Calculated properties

## C₂H₅ adsorbed on CH₂CHCH₂-precovered Rh(111) with 3.0 CH₂CHCH₂ per nm², in-plane cell area 1.01 nm²
rev-vdW-DF2 results
nearest-neighbour C_ads–Rh_surf distance: 2.10 Å
maximum C-H bond length within the adsorbate: 1.11 Å
C–C bond length in the adsorbate: 1.52 Å

## c-In₂O₃, Ru substitutional on In (Ru_{In}), In site in a shell of 6 O, mean radius 2.18 Å, charge states +2 and +1 with net moments of 3 μB and 2 μB respectively
HISS results
remark: from an extrapolated curve; such barriers missed their lab check, and real ones can be far lower
classical electron-capture energy barrier from the crossing of the configuration-coordinate curves, initial charge +2: 0.48 eV

## amorphous ternary oxide containing indium and zinc in a mole ratio of 1 to 3, O atom (bonded to 1 In and 3 Zn; 3.04 Å from the defect) at an O vacancy holding one H (charge -1; as H on metal; the missing O was bonded to 2 In and 1 Zn; nearest metals Zn at 1.9 Å, In at 2.1 Å, In at 2.2 Å, Zn at 2.6 Å and Zn at 2.9 Å)
HSE06 on r2SCAN geometries results
remark: such values missed their lab check; a learned potential made the glass; it may ionize in a larger cell; metals trap two of the electrons, and in HSE06 such forms are almost never as stable as charge +1
¹⁷O quadrupolar coupling constant C_Q: -2.23 MHz

## GaN, complex of a Mn substitutional on Ga and a Sn substitutional on Ga (Mn_{Ga}–Sn_{Ga}), charge +1, spin 2, about C1 symmetry, nucleus: Sn with 4 N at 2.02 to 2.05 Å, part of the defect, 3.27 Å from the atom with the most spin
PBEsol on HSE06 geometries results
remark: the isotropic part lacks core polarization
a_iso(¹¹⁹Sn): -54.3 MHz
axial component b of the tin-119 hyperfine tensor (A∥ = A_iso + 2b): -1.99 MHz